Simulation summary

At the r²SCAN level, brittle cleavage parallel to the (311) crystallographic plane of Ca1 F2 (Fm-3m) (fluorite-type structure, a corrugated cut whose sides interlock by 0.82 Å, with F outermost on both sides) (remark: this cut was chosen for its relaxed work, and a flat one may break fewer bonds) shows a decohesion energy without relaxation at a separation of 0.15 Å beyond the equilibrium interplanar spacing of 0.070 J m⁻², a decohesion energy without relaxation at a separation of 0.3 Å beyond the equilibrium interplanar spacing of 0.233 J m⁻², a decohesion energy without relaxation at a separation of 0.45 Å beyond the equilibrium interplanar spacing of 0.440 J m⁻², a decohesion energy without relaxation at a separation of 0.53 Å beyond the equilibrium interplanar spacing of 0.558 J m⁻², a decohesion energy without relaxation at a separation of 0.6 Å beyond the equilibrium interplanar spacing of 0.661 J m⁻² and a decohesion energy without relaxation at a separation of 0.8 Å beyond the equilibrium interplanar spacing of 0.947 J m⁻².
At the r²SCAN level, cleavage on the (110) plane of Al3Sc (Pm-3m) (L12 structure, cut between atomic planes 1.44 Å apart, with Al and Sc outermost on one side and Al on the other) shows a decohesion energy without relaxation at a separation of 1.4 Å beyond the equilibrium interplanar spacing of 2.152 J m⁻², a decohesion energy without relaxation at a separation of 1.9 Å beyond the equilibrium interplanar spacing of 2.612 J m⁻², a decohesion energy without relaxation at a separation of 2.6 Å beyond the equilibrium interplanar spacing of 2.968 J m⁻², a decohesion energy without relaxation at a separation of 3.6 Å beyond the equilibrium interplanar spacing of 3.179 J m⁻² and an unrelaxed W_sep at large separation of 3.271 J m⁻².
At the r²SCAN level, brittle cleavage parallel to the (01-12) crystallographic plane of Al2 O3 (R-3c) (corundum-type structure, cut between atomic planes 1.35 Å apart, with O outermost on both sides) shows a decohesion energy without relaxation at a separation of 0.15 Å beyond the equilibrium interplanar spacing of 0.253 J m⁻², a decohesion energy without relaxation at a separation of 0.3 Å beyond the equilibrium interplanar spacing of 0.801 J m⁻², a decohesion energy without relaxation at a separation of 0.41 Å beyond the equilibrium interplanar spacing of 1.268 J m⁻², a decohesion energy without relaxation at a separation of 0.45 Å beyond the equilibrium interplanar spacing of 1.440 J m⁻², a decohesion energy without relaxation at a separation of 0.6 Å beyond the equilibrium interplanar spacing of 2.064 J m⁻² and a decohesion energy without relaxation at a separation of 0.8 Å beyond the equilibrium interplanar spacing of 2.792 J m⁻².
At the r²SCAN level, (110) cleavage with H occupying interstitial sites on the fracture plane in Mo (Im-3m) (3.56 H per nm² or 1 per 4 primitive cells of the plane, neutral cell, cut between atomic planes 2.23 Å apart) shows a decohesion energy without relaxation at a separation of 0.25 Å beyond the equilibrium interplanar spacing of 0.396 J m⁻², a decohesion energy without relaxation at a separation of 0.45 Å beyond the equilibrium interplanar spacing of 1.043 J m⁻², a decohesion energy without relaxation at a separation of 0.57 Å beyond the equilibrium interplanar spacing of 1.474 J m⁻², a decohesion energy without relaxation at a separation of 0.65 Å beyond the equilibrium interplanar spacing of 1.763 J m⁻², a decohesion energy without relaxation at a separation of 0.9 Å beyond the equilibrium interplanar spacing of 2.622 J m⁻² and a decohesion energy without relaxation at a separation of 1.4 Å beyond the equilibrium interplanar spacing of 3.941 J m⁻².